Measurements on CoO2H (NaHF2 type, R-3m) find a density of 4.92 g/cm³ (X-ray density, X-ray powder diffraction). When cobalt oxyhydroxide (#205) is calculated with r2SCAN+rVV10, the density ρ is 5.90 g/cm³ and the cohesive energy Ec is 4.44 eV atom⁻¹.
When FeNiAl2 (Fm-3m) is calculated with r2SCAN meta-GGA, the density ρ is 5.91 g/cm³, the cohesive energy Ec is 4.57 eV atom⁻¹ and the D(EF) is 0.307 per eV per atom.
When (C4H8S2)(Br2) (#2) is calculated with r2SCAN+D4, the density ρ is 2.21 g/cm³ and the E_compound − E_competing phases is 70 meV per atom.
We ran r2SCAN+rVV10 on TiP2O6 (P21/c) and found that its density ρ is 3.00 g/cm³, its E_compound − E_competing phases is 37 meV per atom and its cohesive energy Ec is 5.85 eV atom⁻¹.
When Tl3ScF6 (#44) is calculated with r2SCAN meta-GGA, the density ρ is 6.95 g/cm³, the E_compound − E_competing phases is 39 meV per atom and the cohesive energy Ec is 4.38 eV atom⁻¹.
When KCuSe (#194) is calculated with vdW-DF3-opt2, the density ρ is 4.21 g/cm³ and the E_compound − E_competing phases is -3 meV per atom.
In the lab, V2GeC (P63/mmc) shows a density of 6.49 g/cm³ (theoretical density from lattice parameters). We ran r2SCAN meta-GGA on V2GeC (P63/mmc) and found that its density ρ is 6.60 g/cm³, its cohesive energy Ec is 5.75 eV atom⁻¹ and its D(EF) is 0.621 per eV per atom.
When RbKFe2S4 (#5) is calculated with r2SCAN meta-GGA, the density ρ is 2.90 g/cm³, the E_compound − E_competing phases is 2 meV per atom and the cohesive energy Ec is 3.89 eV atom⁻¹.
We ran DFT (PBE) on Mn4O3(OH)3Br2 (#160) and found that its density ρ is 4.05 g/cm³, its E_compound − E_competing phases is 74 meV per atom and its cohesive energy Ec is 4.15 eV atom⁻¹.
We ran r2SCAN meta-GGA on GdRhH3 (Pm-3m) and found that its density ρ is 8.82 g/cm³, its cohesive energy Ec is 3.91 eV atom⁻¹ and its D(EF) is 0.31 per eV per atom.
When InAlCl4 (#52) is calculated with r2SCAN+rVV10, the density ρ is 2.77 g/cm³ and the cohesive energy Ec is 3.55 eV atom⁻¹.
We ran r2SCAN meta-GGA on MnNi4In (F-43m) and found that its density ρ is 8.80 g/cm³, its E_compound − E_competing phases is 77 meV per atom, its cohesive energy Ec is 4.17 eV atom⁻¹ and its D(EF) is 0.60 per eV per atom.
When Rb4Cu2Fe4O9 (#5) is calculated with r2SCAN meta-GGA, the density ρ is 4.11 g/cm³, the E_compound − E_competing phases is 46 meV per atom and the cohesive energy Ec is 4.43 eV atom⁻¹.
In the lab, K2ReCl6 (Fm-3m) shows a density of 3.34 g/cm³. We ran DFT (PBE) on antifluorite potassium hexachlororhenate and found that its density ρ is 3.11 g/cm³, its E_compound − E_competing phases is -65 meV per atom and its cohesive energy Ec is 3.35 eV atom⁻¹.
As measured, BaFeO3 (perovskite type) has a density of 6.303 g/cm³ (X-ray cell volume). We ran r2SCAN+U on BaFeO3 (#140) and found that its density ρ is 6.43 g/cm³, its E_compound − E_competing phases is 46 meV per atom and its D(EF) is 0.18 per eV per atom.
When Ce3GeC (#221) is calculated with r2SCAN meta-GGA, the density ρ is 7.09 g/cm³, the E_compound − E_competing phases is 38 meV per atom, the cohesive energy Ec is 5.20 eV atom⁻¹ and the D(EF) is 0.62 per eV per atom.
We ran r2SCAN+rVV10 on Tl3CdF5 (#129) and found that its density ρ is 8.08 g/cm³, its E_compound − E_competing phases is 26 meV per atom and its cohesive energy Ec is 3.50 eV atom⁻¹.
Experimentally, FeO(OH) (Cmc21) has a density of 3.96 g/cm³ (lepidocrocite, γ, calculated from X-ray cell). We ran DFT (PBE) on gamma-FeO(OH) (Cmc21) and found that its density ρ is 3.92 g/cm³, its E_compound − E_competing phases is 59 meV per atom and its cohesive energy Ec is 4.49 eV atom⁻¹.
When KPb2 (#140) is calculated with DFT (PBE), the density ρ is 5.94 g/cm³, the E_compound − E_competing phases is 179 meV per atom, the cohesive energy Ec is 2.26 eV atom⁻¹ and the D(EF) is 0.64 per eV per atom.
When Hf3Mo2Ir3 (P63/mcm) is calculated with DFT (PBE), the density ρ is 15.29 g/cm³, the cohesive energy Ec is 7.32 eV atom⁻¹ and the D(EF) is 0.62 per eV per atom.
We ran r2SCAN meta-GGA on CoPd3 (#139) and found that its density ρ is 10.97 g/cm³ and its cohesive energy Ec is 4.23 eV atom⁻¹.
We ran r2SCAN meta-GGA on NaWN2 (P63/mmc) and found that its density ρ is 8.87 g/cm³, its E_compound − E_competing phases is 51 meV per atom, its cohesive energy Ec is 5.19 eV atom⁻¹ and its D(EF) is 0.35 per eV per atom.
When Co3S2 (R32) is calculated with r2SCAN meta-GGA, the density ρ is 6.07 g/cm³, the cohesive energy Ec is 4.18 eV atom⁻¹ and the D(EF) is 0.535 per eV per atom.
When CrB2 (P6/mmm) is measured, the density is 5.2 g/cm³ (ceramic, bulk density). We ran r2SCAN meta-GGA on chromium diboride (#166) and found that its density ρ is 5.26 g/cm³, its E_compound − E_competing phases is 13 meV per atom, its cohesive energy Ec is 5.63 eV atom⁻¹ and its D(EF) is 0.33 per eV per atom.